Computed values

- intermediate in the aqueous cleavage of the P-O bond of PH(O)(OCH2CH3)-OCH2CH3 by OH⁻, 3 further explicit waters, etchant at 1 mol/L, associative path; at this point: adduct: ωB97M-V/SMD//B3LYP-D4 WBI of the P–O bond to the leaving group 0.48, intrinsic atomic orbital (IAO) charge on the P center 1.91 e, intrinsic atomic orbital (IAO) charge of the departing oxygen -0.73 e